When Se in No. 152 (biaxial ε_∥ = -3%, (0001) plane) is calculated with PBE+D3(BJ), the energy relative to the unstrained cell is 5.095 meV/atom and the mean in-plane stress, positive in tension is -1.147 GPa. When ZrSiC2 in No. 186 (biaxial ε_∥ = +2%, (0001) plane) is calculated with PBEsol, the energy relative to the unstrained cell is 10.02 meV/atom and the mean in-plane stress, positive in tension is 5.969 GPa. We ran MACE-MPA-0 (machine-learned potential) on Ni4As3Bi in Pmm2 (-1.5% uniaxial strain along [100]) and found that its energy relative to the unstrained cell is 1.357 meV/atom and its uniaxial stress, positive in tension is -1.807 GPa. We ran MACE-MPA-0 (machine-learned potential) on Sc3InO6 in R3 (-3.6% uniaxial strain along [0001]) and found that its energy relative to the unstrained cell is 9.650 meV/atom and its uniaxial stress, positive in tension is -6.796 GPa. We ran PET-MAD-S 1.6 (machine-learned potential) on B2 ZnAu in No. 221 (biaxial ε_∥ = +2%, (001) plane) and found that its energy relative to the unstrained cell is 0.835 meV/atom and its mean in-plane stress, positive in tension is 0.444 GPa. When AlGa2InO6 in No. 8 (+3% [010] uniaxial strain, lateral dimensions fixed) is calculated with r2SCAN (remark: doubtful: it includes the strain energy of another functional's geometry), the energy relative to the unstrained cell is 10.95 meV/atom. We ran PBE+D3(BJ) on MoTiS2Se2 in No. 156 (+0.5% uniaxial deformation along [11-20]) and found that its energy relative to the unstrained cell is 0.188 meV/atom and its uniaxial stress, positive in tension is 0.743 GPa. We ran r2SCAN+rVV10 on Co2MgO4 in No. 59 (biaxial ε_∥ = -2.4%, (100) plane) and found that its energy relative to the unstrained cell is 13.72 meV/atom and its mean in-plane stress, positive in tension is -10.06 GPa. When AgCuBr2 in No. 160 (-1% uniaxial deformation along [0001]) is calculated with GFN1-xTB (tight binding), the energy relative to the unstrained cell is 0.317 meV/atom and the uniaxial stress, positive in tension is -0.358 GPa. When NiFeMn2 in No. 123 (+1.5% biaxial strain parallel to (100), zero out-of-plane strain) is calculated with MEAM (force field), the energy relative to the unstrained cell is 5.401 meV/atom and the mean in-plane stress, positive in tension is 4.640 GPa. When In3Ga2P3As2 in Imm2 (+0.75% biaxial strain in the (010) plane) is calculated with SevenNet-0 (machine-learned potential), the energy relative to the unstrained cell is 0.878 meV/atom and the mean in-plane stress, positive in tension is 0.742 GPa. When Zn2Cd2S3Se in No. 160 (+3% uniaxial deformation along [0001]) is calculated with Stillinger-Weber (force field), the energy relative to the unstrained cell is 6.026 meV/atom and the uniaxial stress, positive in tension is 2.714 GPa. We ran PET-OMAD-S+D3(BJ) (machine-learned potential) on ordered In0.5Ga0.5Se in No. 164 (biaxial ε_∥ = +1.2%, (0001) plane) and found that its energy relative to the unstrained cell is 2.083 meV/atom and its mean in-plane stress, positive in tension is 1.082 GPa. When WHfO4 in No. 123 (-0.75% uniaxial deformation along [001]) is calculated with MACE-MPA-0 (machine-learned potential), the energy relative to the unstrained cell is 0.930 meV/atom and the uniaxial stress, positive in tension is -3.685 GPa. We ran rigid-ion Morse (force field) on alpha-AlLiO2 in No. 166 (biaxial ε_∥ = +2%, (0001) plane) and found that its energy relative to the unstrained cell is 9.856 meV/atom and its mean in-plane stress, positive in tension is 9.610 GPa. When Ta2W3VC6 in Cm (-3% biaxial strain in the (010) plane, other dimensions held) is calculated with PET-MAD-S 1.6 (machine-learned potential), the energy relative to the unstrained cell is 39.73 meV/atom and the mean in-plane stress, positive in tension is -21.00 GPa. We ran PBEsol on GaAlP2 in P-4m2 (-0.75% uniaxial strain along [001]) and found that its energy relative to the unstrained cell is 0.330 meV/atom and its uniaxial stress, positive in tension is -0.661 GPa. We ran PBE on ordered Ge0.25Si0.75 in No. 156 (biaxial ε_∥ = +1.2%, (0001) plane) and found that its energy relative to the unstrained cell is 3.774 meV/atom and its mean in-plane stress, positive in tension is 2.382 GPa. We ran GFN1-xTB (tight binding) on α-Ti in P63/mmc (+0.75% uniaxial strain along [0001]) and found that its energy relative to the unstrained cell is 0.937 meV/atom and its uniaxial stress, positive in tension is 1.224 GPa. When LaB2 in No. 191 (biaxial ε_∥ = -1.5%, (11-20) plane) is calculated with PET-MAD-S 1.6 (machine-learned potential), the energy relative to the unstrained cell is 5.814 meV/atom and the mean in-plane stress, positive in tension is -4.644 GPa. We ran r2SCAN on LiOH in No. 160 (-3% uniaxial deformation along [0001]) and found that its energy relative to the unstrained cell is 2.275 meV/atom and its uniaxial stress, positive in tension is -3.209 GPa. When PbSiP2 in No. 156 (biaxial ε_∥ = -1.6%, (0001) plane) is calculated with PBE+D3(BJ), the energy relative to the unstrained cell is 5.622 meV/atom and the mean in-plane stress, positive in tension is -2.265 GPa. When ordered ZnS0.5Se0.5 in No. 156 (biaxial ε_∥ = +1%, (0001) plane) is calculated with Stillinger-Weber (force field), the energy relative to the unstrained cell is 1.757 meV/atom and the mean in-plane stress, positive in tension is 1.308 GPa. When an isolated sheet of WS2 (biaxial strain ε_∥ = +1.5%) is calculated with Stillinger-Weber (force field), the energy relative to the unstrained cell is 5.977 meV/atom and the mean in-plane stress, positive in tension is 2.186 N/m.